Calculated properties

[DFT-PBE] NbZrCN (R3m, No. 160), at 5 GPa: density of states within about 0.2 eV of the Fermi level = 0.331 states/eV per atom, mean Fermi velocity = 6.634 10⁵ m/s
[DFT-PBEsol] YPaO4 (I41/amd, No. 141), (001)-plane biaxial strain: +1.5%: electron effective mass = 2.18 electron masses
[DFT-r2SCAN] Sc2InGaSe6 (R3, No. 146): volume = 24.2 Å³ per atom
[PBE+D3] SrCaO2 (P-6m2), -1% uniaxial strain along [1-100]: calculated band gap = 3.08 eV
[vdW-DF2] MgHgI4 (P-4m2, No. 115): electron effective mass = 0.35 electron masses
[DFT-PBE] SnGe7Si4 (Cm): lattice constant a = 15.06 Å, lattice constant b = 4.042 Å, lattice constant c = 9.657 Å, density = 4.343 g/cm³, mean distance to the nearest neighbour = 2.439 Å, β of the conventional cell = 105.9 °
[DFT-r2SCAN] TiTaO4 (P-421m): largest spin moment on one atom = 0.795 μB
[DFT-PBEsol] CaMgTe2 (P3m1, No. 156), (0001)-plane biaxial strain: +1.2%: static dielectric constant = 7.6
[DFT-PBE] InAlB2N4 (Pm, No. 6), (010)-plane biaxial strain: +3%: calculated smallest direct gap = 0.172 eV
[PW91] CoIr (P4/nmm, No. 129), P4/nmm site ordering, fraction of unlike pairs = 17%: density of states within about 0.4 eV of the Fermi level = 1.234 states/eV per atom, spin polarisation near the Fermi level = -32.84 %, largest spin moment on one atom = 1.781 μB
[PET-OMat-S (machine-learned potential)] HfVO4 (P-4m2, No. 115): volume = 10.5 Å³ per atom
[DFT-PBEsol] NbMo3N4 (P2/m, No. 10), under uniaxial strain of -1.5% in the [001] direction, other dimensions fixed: calculated band gap = 0.00 eV
[DFT-PBE] In4GaSb5 (Cm, No. 8), (001)-plane biaxial strain: -1.2%: volume = 34.7 Å³ per atom
[DFT (LDA)] AlBN2 (P-4m2, No. 115), strained +1.2% in shear between [100] and [001]: lowest optical phonon at the zone centre (negative if imaginary) = 435.5 cm⁻¹
[DFT-PBE] CaCdAsBr (P-6m2, No. 187), fixed CaCdAsCl cell: bulk modulus = 46 GPa
[DFT-PBEsol] ZrO2 (zirconium(IV) oxide) (P42/nmc, No. 137), at 3 GPa: static dielectric constant = 41.9; vs measured: ZrO2 (tetragonal, P42/nmc) at ambient pressure: static permittivity = 26 (ceramic, 298 K, at 100 kHz)
[PBE+U] Sr2IrMnO6 (P21/c, No. 14): largest spin moment on one atom = 4.430 μB
[PET-MAD-S 1.6 (machine-learned potential)] YScN2 (P3m1), +3% uniaxial strain along [0001], other dimensions held: energy relative to the unstrained cell = 12.88 meV/atom, uniaxial stress, positive in tension = 10.42 GPa
[DFT-PBE] MnCoNi2 (Pmmm, No. 47), uniaxial strain ε = +1.5% along [010]: lattice constant a = 2.540 Å, lattice constant b = 3.602 Å, lattice constant c = 5.024 Å, density = 8.354 g/cm³, mean distance to the nearest neighbour = 2.475 Å, shortest distance from Co to its first shell of neighbours = 2.512 Å
[DFT-PBEsol] K2BaSnO4 (C2/m), +1.2% biaxial strain in the (100) plane: lattice constant a = 12.33 Å, lattice constant b = 3.488 Å, lattice constant c = 6.560 Å, density = 4.737 g/cm³, mean distance to the nearest neighbour = 2.313 Å, shortest distance from Sn to its first shell of neighbours = 2.057 Å
[PBE+D3(BJ)] Sn4S5Te3 (Cm, No. 8), (100)-plane biaxial strain: +1.5%: density of states within about 0.4 eV of the Fermi level = 0.218 states/eV per atom, energy relative to the unstrained cell = 3.640 meV/atom, mean in-plane stress, positive in tension = 1.505 GPa
[rev-vdW-DF2] BiCoO2S (Pmm2, No. 25), at 3 GPa: longest distance from Bi to its first shell of neighbours = 2.842 Å, change in volume = -4.280 %
[DFT (LDA)] Zr3Si5C8 (P-4, No. 81): hole mass (harmonic mean over directions) = 0.677 m_e
[DFT (LDA)] Pt3Al4 (C2/m, No. 12) (remark: doubtful: it includes the strain energy of another functional's geometry): formation energy = -0.91 eV per atom